r2SCAN meta-GGA run on amorphous oxide with a metal composition of In:Ga:Zn = 2:3:1, O atom (bonded to 3 In and 1 Zn at 2.01 to 2.17 Å), quenched, defect-free, sample ID 5 (remark: such values missed their lab check; a learned potential made the glass) finished: quadrupole coupling C_Q of ¹⁷O = 0.91 MHz, field-gradient asymmetry η = 0.66
HSE06 on r²SCAN geometries run on a-In-Zn-O (cation ratio In:Zn = 1:2), O atom (bonded to 3 In and 1 Zn; 2.43 Å from the defect) at an O vacancy with one H 2.9 Å away (charge -1; as H on metal; the missing O was bonded to 1 In and 3 Zn; the metals nearest to the vacant site are Zn at 1.5 Å, Zn at 1.6 Å, Zn at 1.9 Å, In at 2.7 Å and In at 2.9 Å) (remark: such values missed their lab check; a learned potential made the glass; metals trap two of the electrons, and in HSE06 such forms are almost never as stable as charge +1; the sign means little, as η is near 1) finished: quadrupole coupling C_Q of ¹⁷O = 1.70 MHz
r2SCAN meta-GGA run on non-crystalline Ga2O3, O atom (neighbours Ga at 1.82 Å (which has 5 O), Ga at 1.92 Å (5 O), Ga at 1.98 Å (5 O); 2.2 Å from the defect) at an O vacancy (charge 0; the missing O was bonded to 3 Ga; nearest metals Ga at 1.4 Å, Ga at 1.5 Å, Ga at 2.8 Å, Ga at 3.2 Å and Ga at 3.3 Å) (remark: such values missed their lab check; a learned potential made the glass; the sign means little, as η is near 1) finished: quadrupole coupling C_Q of ¹⁷O = 2.50 MHz, field-gradient asymmetry η = 0.96
HSE06 on r²SCAN geometries run on amorphous oxide with a metal composition of In:Ga:Zn = 1:3:6, O atom (bonded to 1 Ga and 3 Zn at 1.91 to 2.10 Å), quenched, defect-free, sample ID 6 (remark: such values missed their lab check; a learned potential made the glass; the sign means little, as η is near 1) finished: quadrupole coupling C_Q of ¹⁷O = -2.51 MHz
r2SCAN meta-GGA run on a-Ga-Zn-O (cation ratio Ga:Zn = 1:1), O atom (bonded to 1 Ga and 3 Zn; 3.33 Å from the defect) at interstitial H (charge +1; as a hydroxyl; nearest metals Zn at 2.4 Å, Zn at 2.5 Å, Zn at 2.5 Å, Ga at 3.0 Å and Zn at 3.0 Å) (remark: such values missed their lab check; a learned potential made the glass) finished: quadrupole coupling C_Q of ¹⁷O = 3.30 MHz, field-gradient asymmetry η = 0.27
HSE06 on r²SCAN geometries run on amorphous Ga-Zn oxide (Ga:Zn = 2:1), O atom (bonded to 2 Ga and 1 Zn; 3.90 Å from the defect) at interstitial H (charge -1; as a hydroxyl; nearest metals Ga at 2.4 Å, Ga at 2.4 Å, Ga at 2.6 Å, Ga at 2.9 Å and Ga at 3.0 Å) (remark: such values missed their lab check; a learned potential made the glass; metals trap two of the electrons; includes a lasting rearrangement of the glass) finished: quadrupole coupling C_Q of ¹⁷O = 5.86 MHz
LAK on r²SCAN geometries run on amorphous In-Ga-Zn oxide (In:Ga:Zn = 1:2:1), O atom (bonded to 1 In, 1 Ga and 2 Zn; to 1 In, 1 Ga and 1 Zn without the defect; 2.88 Å from the defect) at an O vacancy with one H 3.3 Å away (charge -1; as H on metal; the missing O was bonded to 2 Ga and 1 Zn; the metals nearest to the vacant site are In at 1.5 Å, Ga at 1.8 Å, Zn at 2.1 Å, In at 3.2 Å and Ga at 3.3 Å) (remark: such values missed their lab check; a learned potential made the glass; metals trap two of the electrons, and in HSE06 such forms are almost never as stable as charge +1) finished: quadrupole coupling C_Q of ¹⁷O = -2.35 MHz
r2SCAN meta-GGA run on amorphous In-Ga-Zn oxide (In:Ga:Zn = 3:2:1), O atom (bonded to 2 In, 1 Ga and 1 Zn at 1.86 to 2.48 Å), defect-free, quenched sample 8 (remark: such values missed their lab check; a learned potential made the glass; the sign means little, as η is near 1) finished: quadrupole coupling C_Q of ¹⁷O = 3.76 MHz, field-gradient asymmetry η = 0.97